DFT results

compound	symmetry	method	volume per atom [A^3/atom]
monoclinic Cu2GeS3	-	HSEsol	18.0
CaLa2MnO	P4/mmm	r2SCAN meta-GGA	24.9